Computed values

When a C atom (in C8H13HfO; bonded to 3 H and C) of the adsorbed product of the step O-H* + Hf(MeCp)2Me(OMe) → O-Hf(MeCp)Me(OMe)* + MeCpH on α-cristobalite SiO2(101) with 4.9 single silanols per nm² (coverage 0.61 per nm²) is calculated with PBEsol ΔSCF on r2SCAN+rVV10 geometries (remark: not checked against measurements; the product may have lower forms), the core-level C 1s binding-energy shift (relative to C bonded to 3 H and C in gaseous Hf(MeCp)2Me(OMe)) is 0.31 eV. When a C atom (in C7H9; bonded to 3 H and C) of the adsorbed product of the step Ru(EtCp)2 → Ru(EtCp)* + EtCp* on bare Ir(111) surface (surface concentration Γ = 0.98 nm⁻²) is calculated with RPBE ΔSCF on r2SCAN+rVV10 geometries (remark: not checked against measurements; the product may have lower forms), the core-level C 1s binding-energy shift (relative to C bonded to 3 H and C in gaseous Ru(EtCp)2, after adding the adsorbate-free surface's work function) is -0.44 eV. We ran PBEsol ΔSCF on r2SCAN+rVV10 geometries on a C atom (in C4H13N2Si; bonded to 3 H and N; one of 4 alike) of the adsorbed product of the step Ge-H* + SiH(NMe2)3 → Ge-SiH(NMe2)2* + HNMe2 on Ge(100)-(2×1), with one H on each dimer atom (coverage 0.78 per nm²) (remark: not checked against measurements; the product may have lower forms) and found that its core-level C 1s binding-energy shift (relative to C bonded to 3 H and N in gaseous SiH(NMe2)3) is -1.19 eV. When a C atom (bonded to 2 H, C and S) of intact adsorbed EtSH on bare Ta(110) (coverage 0.81 per nm²) is calculated with PBEsol ΔSCF on r2SCAN+rVV10 geometries (remark: not checked against measurements; at best metastable, as a reacted form is lower), the core-level C 1s binding-energy shift (relative to C bonded to 2 H, C and S in gaseous EtSH, after adding the adsorbate-free surface's work function) is -1.78 eV. We ran r2SCAN ΔSCF on r2SCAN+rVV10 geometries on a C atom (bonded to 3 H and C; C-C 1.52 Å) of intact adsorbed Ru(EtCp)2 on clean β-Si₃N₄(0001) surface (surface concentration Γ = 0.67 nm⁻²) (remark: not checked against measurements; the surface is metastable, as it has a lower form; partly dissociated, with a bond stretched by over 18%) and found that its core-level C 1s binding-energy shift (relative to C bonded to 3 H and C in gaseous Ru(EtCp)2) is 1.25 eV, its initial-state part of the C 1s shift (relative to C bonded to 3 H and C in gaseous Ru(EtCp)2) is 1.98 eV and its final-state (screening) part of the C 1s shift (relative to C bonded to 3 H and C in gaseous Ru(EtCp)2) is -0.73 eV. We ran r2SCAN ΔSCF on r2SCAN+rVV10 geometries on a C atom (in C2H6N; bonded to 3 H and N; C-N 1.46 Å) of reacted Ta(NMe2)5 (split into C8H24N4Ta (on Mo and O) and C2H6N (on Mo)) on half-monolayer (2×1) phase of O in triply coordinated sites on Mo(110) (surface concentration Γ = 0.89 nm⁻²) (remark: not checked against measurements; other products may be lower) and found that its core-level C 1s binding-energy shift (relative to C bonded to 3 H and N in gaseous Ta(NMe2)5, after adding the adsorbate-free surface's work function) is -0.30 eV. We ran r2SCAN ΔSCF on r2SCAN+rVV10 geometries on a C atom (bonded to 3 H and In, and to Ta of the surface; one of 2 alike) of intact adsorbed InMe3 on bare cubic TaN(100), distorted (coverage 0.65 per nm²) (remark: not checked against measurements; the thin slab distorts; the surface is metastable, as it has a lower form; the slab is probably too thin, so it may be 0.4 eV off; at best metastable, as a reacted form is lower) and found that its core-level C 1s binding-energy shift (relative to C bonded to 3 H and In in gaseous InMe3, after adding the adsorbate-free surface's work function) is -1.42 eV, its initial-state part of the C 1s shift (relative to C bonded to 3 H and In in gaseous InMe3, after adding the adsorbate-free surface's work function) is 0.79 eV and its final-state (screening) part of the C 1s shift (relative to C bonded to 3 H and In in gaseous InMe3, after adding the adsorbate-free surface's work function) is -2.21 eV. We ran r2SCAN ΔSCF on r2SCAN+rVV10 geometries on a C atom (bonded to 3 H and O) of intact adsorbed MeOH on AlN (0001) face with adsorbed fluorine (F/top-layer Al atomic ratio = 0.75) (surface concentration Γ = 1.00 nm⁻²) (remark: not checked against measurements; the slab has an unscreened polarization field; a bond of the surface opens) and found that its core-level C 1s binding-energy shift (relative to C bonded to 3 H and O in gaseous MeOH) is 0.21 eV, its initial-state part of the C 1s shift (relative to C bonded to 3 H and O in gaseous MeOH) is 1.45 eV and its final-state (screening) part of the C 1s shift (relative to C bonded to 3 H and O in gaseous MeOH) is -1.24 eV. When a C atom (bonded to 3 C and Hf; one of 2 alike) of intact adsorbed Hf(MeCp)2Me(OMe) on Ru(0001)-(2×2) with 0.25 ML of O in hcp sites (surface concentration Γ = 0.57 nm⁻²) is calculated with PBEsol ΔSCF on r2SCAN+rVV10 geometries (remark: not checked against measurements; at best metastable, as a reacted form is lower), the core-level C 1s binding-energy shift (relative to C bonded to 3 C and Hf in gaseous Hf(MeCp)2Me(OMe), after adding the adsorbate-free surface's work function) is -0.10 eV. When a C atom (in C6H18N3Ti; bonded to 3 H and N; one of 6 alike) of the adsorbed product of the step Ti(NMe2)4 → Ti(NMe2)3* + NMe2* on W(110), with half a layer of O in threefold hollows (2×1) (coverage 0.88 per nm²) is calculated with RPBE ΔSCF on r2SCAN+rVV10 geometries (remark: not checked against measurements; the product may have lower forms), the core-level C 1s binding-energy shift (relative to C bonded to 3 H and N in gaseous Ti(NMe2)4, a mean over 8 such atoms, after adding the adsorbate-free surface's work function) is -0.67 eV. When a C atom (bonded to 3 H and Si; one of 2 alike) of intact adsorbed SiMe2(NMe2)2 on clean InP(110) surface (surface concentration Γ = 0.68 nm⁻²) is calculated with PBEsol ΔSCF on r2SCAN+rVV10 geometries (remark: not checked against measurements), the core-level C 1s binding-energy shift (relative to C bonded to 3 H and Si in gaseous SiMe2(NMe2)2) is -0.15 eV. When a C atom (in CH3; bonded to 3 H, and to 3 Rh of the surface) of reacted AlMe2(OiPr) (split into C4H10AlO (on Rh) and CH3 (on Rh)) on bare Rh(111) (coverage 1.01 per nm²) is calculated with r2SCAN ΔSCF on r2SCAN+rVV10 geometries (remark: not checked against measurements; other products may be lower), the core-level C 1s binding-energy shift (relative to C bonded to 3 H and Al in gaseous AlMe2(OiPr), after adding the adsorbate-free surface's work function) is -0.36 eV. We ran r2SCAN ΔSCF on HSE06 geometries on a C atom (bonded to 1 Cl at 1.77 Å and 3 Si at 1.87 to 1.88 Å; bonded to the added Cl; 1.0 Å into the 4H-SiC from the interface at the C face (000-1) of 4H-SiC) at a C dangling bond (backed by three Si) with added Cl (charge 0; 0.1 Å into the 4H-SiC from the interface at the C face (000-1) of 4H-SiC) in a stack of SiO₂ on the {0001} faces of 4H-SiC (remark: atoms' shifts narrowly missed their lab check; one small model of the interface) and found that its core-level C 1s binding-energy shift (relative to the same atom without the defect) is 1.14 eV. We ran HSE06 ΔSCF on r2SCAN+rVV10 geometries on a C atom (in C9H24HfN3; bonded to 3 H and N; one of 3 alike) of the adsorbed product of the step O-H* + Hf(NEtMe)4 → O-Hf(NEtMe)3* + HNEtMe on OH-terminated m-HfO₂(1̄11) (terminal OH: 2.3 nm⁻², bridging OH: 2.3 nm⁻²) (surface concentration Γ = 0.76 nm⁻²) (remark: not checked against measurements; the product may have lower forms) and found that its core-level C 1s binding-energy shift (relative to C bonded to 3 H and N in gaseous Hf(NEtMe)4, a mean over 4 such atoms) is -0.10 eV. When a C atom (in a molecule with no bond to the surface; bonded to 2 H and 2 C) of intact adsorbed (2,4-dimethylpentadienyl)(ethylcyclopentadienyl)ruthenium on non-crystalline Al₂O₃ carrying 7.2 OH per nm² of surface (surface concentration Γ = 0.90 nm⁻²) is calculated with PBEsol ΔSCF on r2SCAN+rVV10 geometries (remark: not checked against measurements; one small patch, and a learned potential made the glass; the surface is metastable, as it has a lower form), the core-level C 1s binding-energy shift (relative to C bonded to 2 H and 2 C in gaseous Ru(EtCp)(dmpd)) is -0.62 eV. When a C atom (bonded to 3 H and N; one of 8 alike) of intact adsorbed Sn(NMe2)4 on bare GaN(10-10) (coverage 1.01 per nm²) is calculated with PBEsol ΔSCF on r2SCAN+rVV10 geometries (remark: not checked against measurements), the core-level C 1s binding-energy shift (relative to C bonded to 3 H and N in gaseous Sn(NMe2)4) is -0.13 eV.